Computed values

When apatite-type Sr5(PO4)3Cl (T = 300 K) is calculated with r²SCAN, the four phonon percent of heat carrying phonons scattering is 7 and the tunnelling percent of conductivity is 35.
When tetragonal Hf2Co2Pt [P4/mbm] is calculated with r²SCAN, the field gradient's asymmetry (Hf) is 0.42 and the field gradient's asymmetry (Co) is 0.00.
We ran r²SCAN on the 193Ir Mössbauer effect in monoclinic Rh2IrZn [Cm] and found that its quadrupole splitting (Ir) is -1.01 mm/s, its field gradient Vzz (Ir) is -6.27 ×10²¹ V/m² and its field gradient's asymmetry (Ir) is 0.52.
We ran r²SCAN+rVV10 with HSE06 band edges on monolayer Bi2Te3 on Co(0001) (remark: this method failed a lab check: a barrier's change between two contacts, against spectra) and found that its electron barrier is -1.013 eV and its hole barrier is 1.451 eV.
When amorphous Sc0.9Nd0.1O1.5 deposited on GaN is calculated with r²SCAN (remark: a learned potential made the glass), the insulator density is 4.100 g/cm³ and the insulator's optical permittivity is 4.208.
We ran r²SCAN on Ag2CuAsS4 [I-4] and found that its rms displacement at 298 K (Ag, c) is 0.189 Å, its rms displacement at 298 K (Ag, perpendicular to c) is 0.186 Å, its rms displacement at 298 K (Cu, c) is 0.136 Å, its rms displacement at 298 K (Cu, perpendicular to c) is 0.155 Å, its rms displacement at 298 K (As, c) is 0.097 Å and its rms displacement at 298 K (As, perpendicular to c) is 0.097 Å.
We ran r²SCAN on rhombohedral Ca2Ir3Ga [R-3m] and found that its field gradient Vzz (Ir) is -26.3 ×10²¹ V/m² and its field gradient's asymmetry (Ir) is 0.27.
We ran r²SCAN on tetragonal VCo3In2 [P4/mmm] and found that its Curie Weiss temperature is 10 K.
When the v_In[0] defect in orthorhombic Sc5Rh2In4 [Pbam] (Wyckoff position 4h (0.2, 0.57, 0.5), in the In-rich limit) is calculated with r²SCAN (remark: ends as Rh on In's site beside a vacancy of Rh), the change of net moment is 0.0 μB.
When orthorhombic CrRu6Ga5 [Immm] is calculated with r²SCAN + SOC, the orbital moments (spins along c, Cr) is -0.009 μB and the orbital moments (spins along a, Cr) is -0.004 μB.
We ran r²SCAN on Ba6In5N [R-3c] and found that its resistivity times mean free path along worst axis is 233 ×10⁻¹⁶ Ω m².
When Y2MnCo3 [P63/mmc] is calculated with r²SCAN + SOC, the orbital moments (spins along c, Y) is -0.010 μB, the orbital moments (spins along c, Mn) is -0.005 μB, the orbital moments (spins along a, Y) is -0.013 μB and the orbital moments (spins along a, Mn) is 0.015 μB.
We ran r²SCAN on La2CuGe2 [C2/m] and found that its field gradient's asymmetry (Cu) is 0.08.
When calcite-type VBO3 is calculated with GW (G0W0@r²SCAN), the calculated least direct gap is 1.47 eV and the calculated band gap with spin-orbit coupling is 1.40 eV.
When Sr2IrAl3 [P63/mmc] is calculated with r²SCAN, the field gradient Vzz (Ir) is -12.9 ×10²¹ V/m² and the field gradient's asymmetry (Ir) is 0.00.
We ran r²SCAN+rVV10 on BiCuO2 [P21/m] and found that its rms displacement along one axis at 0 K (Bi) is 0.032 Å, its rms displacement along one axis at 0 K (Cu) is 0.047 Å and its rms displacement along one axis at 0 K (O) is 0.059 Å.